Simulation summary

Formula  Space group  System  Theory  Remark  Work function φ [eV]  experiment
(10$\bar{1}$1) AlB$_2$ surface  P6/mmm  12.2 Å thick film  RPBE  -  4.4  -
ordered W$_{0.5}$Mo$_{0.5}$Te$_2$  -  atomically thin sheet  DFT-PBEsol  -  4.5  -
GeBiSbTe4  R3m  ultrathin sheet, number of layers: 2  rev-vdW-DF2  doubtful  5.4  -
(111) L12 ScIn$_3$ surface  -  7.7 Å thick film  DFT-PBE  -  4.0  -
(101) YB$_2$C$_2$ surface  P4/mbm  5.8 Å thick film  DFT-PBE  -  3.5  -
(001) rock-salt LaSe surface  Fm$\bar{3}$m  12.2 Å thick film  BLYP  -  2.0  -
Hf3TiN2  Amm2  (010) surface, 7.5 Å film  revPBE  -  2.9  -
hexagonal WSi2  P6222  (0001) surface, 8.8 Å film  RPBE  -  4.1  WSi2 (I4/mmm): work function = 4.7 eV (300 K)
(10$\bar{1}$0) CoNi surface  R$\bar{3}$m  3.5 Å thick film  AM05  -  4.3  -
IrPt  R-3m  (10-10) surface, 4.0 Å film  DFT (LDA)  -  5.8  -
(100) TiNiSi$_2$ surface  Pmn2$_1$  7.6 Å thick film  vdW-DF2  -  4.3  -
FeAl  Pm-3m  (110) surface, 8.0 Å film  DFT-PBE  -  4.4  -
(001) orthorhombic NiGe surface  -  5.7 Å thick film  DFT-PBEsol  -  4.4  -
trigonal Te  P3121  (0001) surface, 9.9 Å film  r2SCAN+rVV10  -  4.7  Te (P3121): work function = 4.7 eV (polycrystal, preferred literature value)
Ni2GeSi  P21/m  (010) surface, 6.8 Å film  DFT-PBE  -  4.6  -
(001) B20 MnSi surface  P2$_1$3  8.9 Å thick film  DFT (LDA)  -  4.6  -
HfVS$_4$  P2/m  atomically thin sheet, 2-layer-thick film  DFT (LDA)  -  6.0  -
(100) ordered Zr$_{0.5}$Ti$_{0.5}$Si surface  Pmn2$_1$  7.5 Å thick film  RPBE  -  3.6  -
(001) PdSi surface  P2$_1$3  4.9 Å thick film  DFT-PBEsol  -  4.7  -
(11$\bar{2}$0) ordered Zr$_{0.5}$Ti$_{0.5}$Ge surface  P$\bar{6}$m2  4.0 Å thick film  DFT-PBE  -  4.1  -
Li  -  thin film exposing the (110) face, approx. thickness 7 Å, Ca instead of the outermost Li  DFT-r2SCAN  -  3.7  -
Ti  -  (0001) film, about 14 Å thick  DFT-PBEsol  -  4.5  -
YCl  R$\bar{3}$m  atomically thin sheet, 2-layer-thick film  rev-vdW-DF2  -  5.0  -
(110) rock-salt PbSe surface  Fm$\bar{3}$m  6.6 Å thick film  DFT-PBE  -  4.4  -
AuZr2  I4/mmm  (001) surface, 22.8 Å film  DFT-PBE  -  4.1  -
(0001) rhombohedral Bi surface  R$\bar{3}$m  15.5 Å thick film  revPBE  -  4.0  Bi (R-3m): work function = 4.4 eV (average of many determinations)
(11$\bar{2}$0) Ti$_2$Sn surface  P6$_3$/mmc  9.4 Å thick film  DFT-PBEsol  -  4.4  -
(10$\bar{1}$0) NiMn surface  R$\bar{3}$m  7.7 Å thick film  DFT-PBEsol  doubtful  4.7  -
(100) PtCu$_5$ surface  C2/m  20.9 Å thick film  DFT-PBEsol  -  4.7  -
(110) HfTi$_2$N$_3$ surface  I4/mmm  4.3 Å thick film  DFT-r2SCAN  -  2.4  -
MoRuSi  F-43m  (110) surface, 4.1 Å film  DFT-PBEsol  -  4.5  -
(11$\bar{2}$0) hcp Ag surface  -  8.8 Å thick film  DFT-PBE  -  4.1  Ag (phase not stated): work function = 4.3 eV (in vacuum)